Calculated properties

[hybrid DFT (HSE06)] m-zirconia, (Cl_{O}–F_{O}) defect complex, in its lowest form at each charge (remark: not checked against measurements): lowest principal value of the elastic dipole tensor for q = +2, E_F = E_VBM (positive = expansive) = 0.1 eV, intermediate principal double-force moment of the defect (elastic dipole, positive = expansive), charge +2, Fermi level at the top of the valence band = 8.7 eV, P_1 in the +2 charge state for E_F = E_v (elastic dipole principal values ordered P_1 ≥ P_2 ≥ P_3, positive for dilatation of the crystal) = 22.0 eV
[HSE06 on r²SCAN geometries] amorphous In-Ga-Zn oxide (In:Ga:Zn = 2:2:1), In atom (neighbours O at 2.08, 2.18, 2.19 and 2.22 Å; H at 1.76 Å; nearest metal In at 3.30 Å; 1.76 Å from the defect) at interstitial H (charge -1; as H on metal; nearest metals In at 1.8 Å, In at 2.0 Å, Ga at 2.8 Å, In at 3.1 Å and Zn at 3.2 Å) (remark: such values missed their lab check, which had only other elements; a learned potential made the glass; usually not the lowest form at this charge; the sign means little, as η is near 1): QCC C_Q for In-115 = 373 MHz, electric-field-gradient (EFG) asymmetry η = 0.94
[DFT (r2SCAN)] chlorine at the coincidence-lattice interface of molybdenum (110) with the tantalum-terminated (0001) face of WC-type TaN, most stable site, one solute atom per 1.05 nm², matched at 15:14 surface cells, rotated by 0.4°, TaN strained by 1.4% and -0.7% (remark: an idealized interface, with no sites tried inside the TaN): solute-to-nearest-Ta distance for the Cl solute = 2.50 angstrom, solute-to-nearest-Mo distance for the Cl solute = 2.54 angstrom, solute-to-nearest-N distance for the Cl solute = 3.32 angstrom, net atomic charge of the Cl solute (Bader) = -0.89 e, V_Vor(Cl solute) = 16.5 Å³
[ωB97M-V//ωB97X-D3(BJ)] gaseous RhCp(NMe3)⁺, cation of: (cyclopentadienyl)(trimethylamine)rhodium: ground-state spin multiplicity (2S + 1) = 2
[DFT (r2SCAN)] α-Ga2O3 in R-3c, interstitial C (remark: the spin is unsure; a lower state may be missing): no. of unpaired e⁻ (charge +4) = 0.0, no. of unpaired e⁻ (charge +2) = 0.0, no. of unpaired e⁻ (charge -1) = 1, no. of unpaired e⁻ (charge -2) = 0.0, C site-projected magnetic moment inside the PAW augmentation sphere, defect charge -1 = 0.28 Bohr magnetons
[r²SCAN molecular dynamics] a-SiO2 surface at a free OH coverage of 1.4 per nm², recoil ejection of H from the surface, kick along the outward normal to the H atom, which has 1 H-O bond to the surface and is outermost, 1.45 nm² cell at 0 K (remark: not checked against measurements; a learned potential made the glass): estimated outward kinetic energy E_k retained by the hydrogen atom after ejection by a recoil of 7.391 eV = 0.27 eV, estimated outward kinetic energy E_k retained by the hydrogen atom after ejection by a recoil of 7.797 eV = 0.80 eV
[harmonic transition-state theory on optB88-vdW//rev-vdW-DF2] elementary step CH3OH* + F* → CH3O* + HF* on Ir(111) (remark: the same calculation in rev-vdW-DF2 missed its lab check on barriers): log10 k_b (s⁻¹ per site, unit coverages) at 300 °C = 12.9
[ωB97X-D3(BJ)] ligand redistribution TaF5(g) + BH3(g) → TaHF4(g) + BH2F(g): new Ta–H bond length in the first product = 1.75 angstrom, Ta–H Mayer bond order in the first product (new bond) = 0.98, first product's Hirshfeld charge on tantalum = 0.94 e, B-F bond length in the second product (bond formed by the reaction) = 1.32 angstrom, Mayer bond order of the new B-F bond in the second product = 1.21, charge on the boron centre in the second product by Hirshfeld partitioning = 0.26 e
[LAK on r²SCAN geometries] amorphous In-Ga-Zn-O (In:Ga:Zn = 1:1:2), O atom (bonded to 1 In, 1 Ga and 2 Zn; 3.73 Å from the defect) at interstitial H (charge +1; as a hydroxyl; nearest metals Zn at 2.3 Å, In at 2.5 Å, Zn at 2.6 Å, In at 2.7 Å and Zn at 3.2 Å) (remark: such values missed their lab check; a learned potential made the glass): ¹⁷O C_Q = -1.49 MHz
[HISS] zinc-blende Si0.5Ge0.5, Re_{Si}, an ordered alloy, net spin 1 μB at charge 0 and 0 μB at charge -1 (remark: such values missed their lab check): vertical PL energy, conduction band electron captured by the defect at q = 0 = 0.61 eV, vertical optical ionization energy, electron to the conduction band, initial charge state -1 = 0.71 eV, vertical luminescence energy for valence-band hole capture, initial defect charge -1 = 0.64 eV, E_opt (vertical), hole photoionization to the valence band from charge 0 = 0.74 eV
[HSE06 on r²SCAN geometries] amorphous In-Ga-Zn-O (In:Ga:Zn = 2:1:1), In atom (bonded to 5 O; to 6 O without the defect; 3.53 Å from the defect) at an O vacancy (charge +2; the missing O was bonded to 3 In; nearest metals In at 2.2 Å, In at 2.5 Å, Ga at 2.7 Å, Zn at 2.7 Å and Zn at 2.8 Å) (remark: such values missed their lab check, which had only other elements; a learned potential made the glass; includes a lasting rearrangement of the glass): QCC C_Q for In-115 = -350 MHz
[RPBE] the W vacancy on bcc W(111), ideal cut (remark: the same calculation in r2SCAN missed its lab check on pure metals' adatoms; this ideal face wouldn't be stable in equilibrium): saddle-point energy for migration relative to the initial site = 1.93 eV, activation energy of diffusion, formation plus migration = 2.64 eV
[DFT-PBEsol] cobalt-doped tetragonal HfO2 (space group P42/nmc) with Co on 6.25% of its cation sites and compensating vacancies on 3.12% of its O sites, stress-free, one quasi-random Hf30Co2O62 cell (remark: the same calculation in r2SCAN+rVV10 missed its lab check; the tetragonal cell is distorted, and is tetragonal only on average): energy difference from the polar Pca2_1 phase, E − E(Pca2_1) = 15.0 meV per formula unit
[transition-state theory on r²SCAN+rVV10] amorphous Si3N4, surface groups: 4.3 NH2/nm² + 4.3 NH/nm², reaction N-H* + HfCp(NMe2)3 → N-Hf(C5H5)(NMe2)2* + HNMe2 (HfCp(NMe2)3 = (cyclopentadienyl)tris(dimethylamido)hafnium) at a full inhibitor layer of hexafluoroacetylacetone (enol) (bound by Hhfac + NH2* → C5HO2F6* + NH3; 1.7 per nm²), 1.16 nm² cell, gas at 10 Pa (remark: not checked against measurements; a spectator ligand has slipped on or left its metal; an unconfirmed saddle; its edge-sharing tetrahedra may be unusually reactive; one patch of a glass that a learned potential made; the separated products may be too high; the slab has a lower form; with estimated vibrations): lg(r_net / s⁻¹) per site, competing pathways excluded, T = 150 °C = -20.3, lg(r_net / s⁻¹) per site, competing pathways excluded, T = 250 °C = -17.2, lg(r_net / s⁻¹) per site, competing pathways excluded, T = 350 °C = -15.1
[PBEsol + Kubo-Greenwood] Cu3Al in Pmmn, randomly placed Cu atoms on Al sites, 6.2 per 100 lattice sites, or 25% of the Al sites, atoms at rest, averaged over directions (remark: not checked against measurements): residual resistivity ρ_0 = 7.3 micro-ohm cm, concentration-normalised residual resistivity of the defects = 1.2 μΩ cm per % of sites
[spin-polarized r²SCAN+rVV10 on geometries relaxed without spin] a shorted capacitor of wurtzite AlN (0001) between SrO-ended SrRuO3(001) electrodes, 8 cation planes thick, cubic perovskite SrRuO3 strained to fit the film, abrupt single-domain model (remark: the same calculation in r2SCAN+rVV10 missed its lab check; an electrode reconstructed; carriers spilled into the film in r2SCAN+rVV10, so barriers and fields reflect a pinned band edge, not the interface; includes any change in the interface's bonding): n-type SBH difference between polarization states (away from minus toward the electrode) = 5.08 eV
[TASK] interstitial H near the interface of Al2O3 on As-terminated In0.5Ga0.5As(001), 1.2 Å into the In0.5Ga0.5As from interface 2, the lower As-terminated (001) face of In0.5Ga0.5As against Al2O3, bonded to 1 As at charge +1, bonded to 1 As at charge -1 (remark: one site in one model; a metastable level in HSE06; includes a wider rearrangement of the stack; the same calculation in HSE06 missed its lab check): trap energy E_T − E_V for the 0/-1 transition, with respect to the In0.5Ga0.5As valence band = 0.10 eV
[r²SCAN+rVV10] wurtzite Al0.67Sc0.33N with 2.08% B on the cation sublattice, stress-free, one quasi-random Al31Sc16BN48 cell: mean Born effective charge of aluminum at right angles to the c axis = 2.64 e, mean Z*_∥(Al), parallel to c = 2.79 e, mean Born effective charge of scandium at right angles to the c axis = 3.01 e, mean Z*_∥(Sc), parallel to c = 3.26 e, mean Born effective charge of boron at right angles to the c axis = 2.28 e, mean Z*_∥(B), parallel to c = 2.73 e
[hybrid DFT (HSE06)] amorphous indium gallium oxide (In:Ga = 1:1 in atomic ratio) with interstitial oxygen, at a site where it rests at charge 0 as a peroxide ion, with O bonded to Ga at 1.92 Å, Ga at 2.08 Å, In at 2.56 Å, and O bonded to Ga at 2.07 Å, In at 2.12 Å, Fermi level at the conduction band minimum, against ½O2 (remark: a learned potential made the glass; not checked against measurements, and a related check on crystals missed; one site in one model): formation energy of the defect in the 0 charge state = 1.20 eV, formation energy of the defect in the -2 charge state = -0.22 eV
[LAK + Landauer transport] (011) twin boundary in MnP-type NiSi with interstitial fluorine, 1.51 solute atoms per nm² (remark: the same calculation in r2SCAN missed its lab check on pure metals' clean boundaries; may not be converged): change in specific resistance relative to the clean grain boundary = 0.51 fΩ m², specific resistance (resistance × area) = 2.39 fΩ m², 1 − T̄ (T̄ = mean electron transmission probability) = 57.2 %, area-normalized Landauer conductance = 0.2392 ×10¹⁵ S/m²
[PW6B95-D3(BJ)//ωB97X-D3(BJ)] the gas-phase protolysis Rh(cod)Cp + HCOOH → Rh(HCOO)(cod) + CpH, cod: 1,5-cyclooctadiene (remark: the same calculation in ωB97M-V missed its lab check on transition metals' reaction enthalpies): H(products) − H(reactants) at 298 K = 69.6 kJ mol⁻¹
[binary-encounter-Bethe (BEB) theory on Hartree-Fock orbitals with an ωB97M-V threshold] gaseous TiF4(CO), name: carbonyltetrafluorotitanium (remark: not checked against measurements; its ionization threshold is unsure; Hartree-Fock's electronic state may differ from DFT's): σ_ion (total, electron impact, 200 eV) = 8.07 Å², σ_ion (total, electron impact, 500 eV) = 5.43 Å², σ_ion (total, electron impact, 1000 eV) = 3.49 Å²
[r²SCAN+rVV10] polar orthorhombic (Pca21) Hf0.5Zr0.5O2 with Dy on 6.25% of the cation sites and compensating vacancies on 1.56% of the O sites, stress-free, one quasi-random Hf15Zr15Dy2O63 cell, single domain, axis 1 the long one and 3 along the polarization as counted from fluorite: clamped-ion piezoelectric constant e33 = 0.60 C/m2, e33^int = -2.06 C/m2, clamped-ion elastic stiffness C33 = 429 GPa
[DFT-PBEsol] Sr-substituted polar orthorhombic ZrO2 with Sr on 3.12% of cation sites and 1.56% of the O sites vacant to compensate it, (111) film at -2% biaxial strain, one quasi-random Zr31SrO63 cell (remark: not checked against measurements): cell length a = 5.222 angstrom, unit-cell dimension along the b axis = 5.021 angstrom, cell length c = 5.062 angstrom
[HSE06 on r²SCAN geometries] gallium zinc oxide (amorphous, 2 Ga per 1 Zn), Zn atom (neighbours O at 1.96, 1.99, 2.08 and 2.32 Å; nearest metal Ga at 2.78 Å; 1.64 Å from the defect) at an O vacancy (charge +1; the missing O was bonded to 2 Ga and 1 Zn; nearest metals Zn at 1.6 Å, Ga at 1.7 Å, Ga at 2.7 Å, Ga at 3.2 Å and Ga at 3.5 Å) (remark: not checked against measurements; a learned potential made the glass; the isotropic part lacks core polarization; this form is never the stable one in HSE06): a_iso(⁶⁷Zn) = 134 MHz, zinc-67 principal hyperfine parameter A of smallest magnitude = 126 MHz, principal ⁶⁷Zn hyperfine coupling constant of intermediate magnitude = 126 MHz, principal ⁶⁷Zn hyperfine coupling constant of largest magnitude = 151 MHz
[a collision-limit estimate on CCSD(T)//PBE0-D3(BJ) with Lindemann falloff] the gas-phase reaction CHICO → CHCO + I (remark: not checked against measurements): log10 of the upper limit to the rate constant in s⁻¹ at 300 °C in 100 Pa of N2 = -7.7
[r²SCAN-D4//ωB97X-D3(BJ)] loss of NH2 from WO2(NH2) to give WO2 in the gas phase (remark: not checked against measurements): dissociation energy at 0 K = 4.62 eV
[LAK on r²SCAN geometries] amorphous In-Ga-Zn-O (In:Ga:Zn = 4:2:3), In atom (with a share of the trapped electrons; neighbours O at 2.18, 2.21 and 2.21 Å; nearest metal Zn at 2.65 Å; 3.98 Å from the defect) at an O vacancy holding one H (charge -1; as H on metal; the missing O was bonded to 2 In and 2 Zn; nearest metals Zn at 1.8 Å, Zn at 1.9 Å, In at 2.1 Å, In at 2.5 Å and Zn at 3.6 Å) (remark: such values missed their lab check, which had only other elements; a learned potential made the glass; it may ionize in a larger cell; metals trap two of the electrons, and in HSE06 such forms are almost never as stable as charge +1; the sign means little, as η is near 1): QCC C_Q for In-115 = 306 MHz, electric-field-gradient (EFG) asymmetry η = 0.94
[rev-vdW-DF2] reaction Ta((CH3)3CNH)(NH2)* → Ta((CH3)3CNH2)(NH)* on N-terminated ε-TaN(10-11) (remark: this method puts whole depositions too far uphill): reaction energy with each species adsorbed separately = 0.39 eV
[r²SCAN on r²SCAN+rVV10 geometries] N in place of O at the 180° domain wall on (100) in tetragonal BaTiO3, with a and b clamped to SrTiO3, charge -1, defect at (0.5, 0.5, 0) of the non-polar parent's cell, one defect per 65 Å² of wall (remark: not checked against measurements; uncorrected for its images' field, which can attract the wall): defect–wall interaction energy, with attraction counted as positive = 0.008 eV, defect energy offset between the two domains, magnitude = 0.000 eV
[r²SCAN+rVV10 on rev-vdW-DF2 geometries] bare Co(0001), ordered monolayer of the carboxylic acid C12H24O2 (R-COOH → RCOO* + ½ H2, R = undecyl) (remark: not checked against measurements; a small difference, which magnifies errors): incremental reaction energy per added molecule (3.81 → 4.76 nm⁻², negative if exothermic) = -2.1 eV, incremental reaction energy per added molecule (4.76 → 5.44 nm⁻², negative if exothermic) = -1.8 eV
[HSE06 (relaxed in HSE06)] N_O defect in a-In-Zn-O (In/Zn = 1/1), at an O site originally bonded to Zn at 1.92 Å, Zn at 1.96 Å, Zn at 2.04 Å, In at 2.21 Å (remark: a learned potential made the glass; not checked against measurements, and a related check on crystals missed; one site in one model; includes a lasting rearrangement of the glass): U_eff = -0.59 eV